{"compound": "α-cristobalite SiO2(101) slab bearing 4.9 single silanols (≡Si-OH) per square nanometer of surface", "system": "band of the rock of CH3 bonded to C (mixed with the C-C stretch of CH3 bonded to C; the 2nd highest in wavenumber of 3 such; one mode per cell) at the reacting site after the step O-H* + SiMe3(OEt) → O-SiMe2(OEt)* + CH4, 1.6 nm² cell", "method": "DFT (PBEsol)", "remark": "such values missed their lab check in r2SCAN+rVV10; the product may have lower forms", "harmonic wavenumber [cm-1]": 1094}
{"compound": "β-Si3N4(0001) with 6.0 NH2 and 6.0 NH per nm²", "system": "loss peak (mostly the scissor of NH2 bonded to Si) in the infrared difference spectrum (after less before, reacting groups only, field normal to the surface, 20 cm-1 line width) of the step N-H* + SiHCl3 → N-SiHCl2* + HCl, 1.5 nm² cell", "method": "r2SCAN+rVV10", "remark": "such values missed their lab check in r2SCAN+rVV10; the product may have lower forms", "harmonic wavenumber [cm-1]": 1528}